DFT results

transition-state theory on rev-vdW-DF2//r2SCAN+rVV10 predicts that the reaction C6H18NSi2* + H2 → SiMe3(NHSiMe3) + H* at a full inhibitor layer of hexamethyldisilazane (bound by SiMe3(NHSiMe3) → Si2C6H18N* + ½ H2; 1.9 per nm²) on Ru(0001) (clean surface) (in-plane cell area 1.57 nm², pressure of the gas 10 Pa) (remark: r2SCAN+rVV10 missed its lab check on layers' densities and losses; a barrierless path may exist; a higher saddle may lie on the way; the loss may only thin the layer) has a common logarithm of the net per-site reaction rate in s⁻¹ at 150 °C, competition from other reactions ignored of -1.4, a common logarithm of the net per-site reaction rate in s⁻¹ at 250 °C, competition from other reactions ignored of 1.0, a common logarithm of the net per-site reaction rate in s⁻¹ at 350 °C, competition from other reactions ignored of 1.5 and a common logarithm of the net per-site reaction rate in s⁻¹ at 450 °C, competition from other reactions ignored of 1.8.

r2SCAN+rVV10 gives the reaction WOCl4 → WOCl3* + Cl* at a full inhibitor layer of aniline (bound by aniline + OH* → C6H6N* + H2O; 4.5 per nm²), less one molecule per cell, on amorphous Al2O3 surface bearing 7.2 OH groups per nm² (surface cell area 1.11 nm²) (remark: not checked against measurements; one patch of a glass that a learned potential made; the slab has a lower form) a ΔE_rxn (separated reactants → adsorbed products) of 1.17 eV.

transition-state theory on HSE06-D3(BJ)//r2SCAN+rVV10 predicts that the reaction Si-H* + MoOCl4 → Si-Cl* + MoHOCl3 on Si0.5Ge0.5(100)-(2×1) slab with one H adsorbed on each atom of the surface dimers (in-plane cell area 1.22 nm², pressure of the gas 10 Pa) (remark: r2SCAN+rVV10 missed its lab check on sticking probabilities; a higher saddle may lie on the way; a lower path may exist; an electron probably moves on adsorption; its electronic state is in doubt; one random arrangement of the alloy) has a common logarithm of the net per-site reaction rate in s⁻¹ at 150 °C, competition from other reactions ignored of 3.5, a common logarithm of the net per-site reaction rate in s⁻¹ at 250 °C, competition from other reactions ignored of 2.7, a common logarithm of the net per-site reaction rate in s⁻¹ at 350 °C, competition from other reactions ignored of 2.2 and a common logarithm of the net per-site reaction rate in s⁻¹ at 450 °C, competition from other reactions ignored of 1.8.

transition-state theory on optB88-vdW//r2SCAN+rVV10 gives (cyclopentadienyl)tris(dimethylamido)hafnium adsorbed on a full inhibitor layer of butyltrihydroxysilane (bound by Si(nBu)(OH)3 → SiC4H11O3* + ½ H2; 5.4 per nm²) on W(110) (clean surface) (in-plane cell area 1.48 nm², pressure of the gas 10 Pa) (remark: not checked against measurements; with estimated vibrations) a log10 of the equilibrium fractional coverage by the intact molecule at 250 °C, ignoring reactions of -8.7.

r2SCAN+rVV10 predicts that H2 adsorbed on TiN(111), with a full layer of O in the places of the next N, and H on one O in three, carrying the product of O-H* + Ru(EtCp)(NC4H4) → O-Ru(EtCp)* + pyrrole (surface cell area 0.93 nm²) (remark: the precursor's own reaction is doubtful) has a shortest hydrogen–oxygen distance, from the molecule to the surface of 2.49 Å and a total Bader charge of the adsorbed molecule of 0.00 e.

transition-state theory on rev-vdW-DF2//r2SCAN+rVV10 gives MoO2Cl2 adsorbed on a full inhibitor layer of benzenethiol (bound by PhSH → C6H5S* + ½ H2; 2.0 per nm²), less one molecule per cell, on Mo(110) (clean surface) (surface cell area 1.54 nm²) (remark: not checked against measurements; with estimated vibrations) an Arrhenius E_des for intact molecular desorption at 400 °C of 4.20 eV, a log10 of the first-order rate constant for molecular desorption in s⁻¹ at 250 °C of -22.4, a log10 of the first-order rate constant for molecular desorption in s⁻¹ at 400 °C of -13.3 and a log10 of the first-order rate constant for molecular desorption in s⁻¹ at 550 °C of -7.6.

r2SCAN+rVV10 predicts that H2O adsorbed on a full inhibitor layer of iodoethane (bound by EtI → C2H5* + I*; 1.7 per nm²) on amorphous HfO2 surface bearing 6.7 OH groups per nm² (surface cell area 1.19 nm²) (remark: this method missed its lab check on layers' densities and losses; one patch of a glass that a learned potential made) has a molecular E_ads, negative for exothermic adsorption of -0.87 eV.

transition-state theory on optB88-vdW//r2SCAN+rVV10 predicts that bis(ethylcyclopentadienyl)ruthenium adsorbed on a full inhibitor layer of butyl(dimethylamino)dimethylsilane (bound by SiMe2(nBu)(NMe2) → SiC8H20N* + ½ H2; 1.3 per nm²) on Cu(111) (clean surface) (surface cell area 1.48 nm²) (remark: not checked against measurements; with estimated vibrations) has an Arrhenius E_des for intact molecular desorption at 250 °C of 0.99 eV, a log10 of the first-order rate constant for molecular desorption in s⁻¹ at 150 °C of 6.4, a log10 of the first-order rate constant for molecular desorption in s⁻¹ at 250 °C of 8.7 and a log10 of the first-order rate constant for molecular desorption in s⁻¹ at 350 °C of 10.2.

transition-state theory on r2SCAN+rVV10 predicts that H2 adsorbed on a full inhibitor layer of (dimethylamino)dimethyl(octyl)silane (bound by SiMe2(nOct)(NMe2) + H* → SiC10H23* + C2H7N; 2.8 per nm²) on amorphous SiO2 surface bearing 4.1 OH groups per nm² (in-plane cell area 1.45 nm², pressure of the gas 10 Pa) (remark: this method missed its lab check on layers' densities and losses; one patch of a glass that a learned potential made; the reference surface relaxed to a lower form; the slab has a lower form) has a log10 of the equilibrium fractional coverage by the intact molecule at 250 °C, ignoring reactions of -8.8.

optB88-vdW//r2SCAN+rVV10 gives the reaction N-H* + Y(MeCp)3 → N-Y(MeCp)2* + MeCpH (Y(MeCp)3 = tris(methylcyclopentadienyl)yttrium) on a-Si3N4 surface bearing 4.3 NH2 groups and 4.3 NH groups per nm² (surface cell area 1.16 nm²) (remark: not checked against measurements; its edge-sharing tetrahedra may be unusually reactive; one patch of a glass that a learned potential made; the reference surface relaxed to a lower form; the slab has a lower form) a ΔE_rxn (separated reactants → adsorbed products) of -1.15 eV, a ΔE_rxn (separated reactants → separated products) of -0.18 eV, a ΔE_r for non-interacting reactants going to non-interacting products, with the surface annealed of -0.30 eV and a desorption energy of the gaseous by-product of 0.97 eV.

transition-state theory on r2SCAN+rVV10 predicts that the reaction C6H15O3Si* + H2O → Si(nPr)(OMe)3 + OH* at a full inhibitor layer of trimethoxy(propyl)silane (bound by Si(nPr)(OMe)3 → SiC6H15O3* + ½ H2; 1.8 per nm²) on Pt(111) (clean surface) (in-plane cell area 1.67 nm², pressure of the gas 10 Pa) (remark: this method missed its lab check on layers' densities and losses; the loss may only thin the layer) has a common logarithm of the net per-site reaction rate in s⁻¹ at 150 °C, competition from other reactions ignored of -11.1, a common logarithm of the net per-site reaction rate in s⁻¹ at 250 °C, competition from other reactions ignored of -8.2, a common logarithm of the net per-site reaction rate in s⁻¹ at 350 °C, competition from other reactions ignored of -6.7 and a common logarithm of the net per-site reaction rate in s⁻¹ at 450 °C, competition from other reactions ignored of -5.6.

optB88-vdW//r2SCAN+rVV10 predicts that the reaction Ta(NMe2)5 → Ta(NMe2)4* + NMe2* (Ta(NMe2)5 = pentakis(dimethylamido)tantalum) at a full inhibitor layer of bis(dimethylamino)dimethylsilane (bound by SiMe2(NMe2)2 → SiC4H12N* + C2H6N*; 1.3 per nm²), less one molecule per cell, on bare cubic TaN(100), distorted (surface cell area 1.54 nm²) (remark: not checked against measurements; from a constrained structure, not a true saddle; its electronic state is in doubt; the ideal slab's distortion is peculiar to this cell) has a transition-state energy relative to the separated reactants of -1.75 eV, an activation barrier from the adsorbed state of 0.08 eV and a ΔE‡ shift of the TS level by the inhibitor (inhibited − uninhibited, best site on each) of 0.59 eV.

r2SCAN+rVV10 predicts that tetrakis(dimethylamido)hafnium adsorbed on a full inhibitor layer of (dimethylamino)trimethylsilane (bound by SiMe3(NMe2) → SiC4H12N* + CH3*; 1.1 per nm²) on bare WC(0001), ending in W (0.88 nm² cell) (remark: not checked against measurements) has a molecular E_ads, negative for exothermic adsorption of -1.02 eV.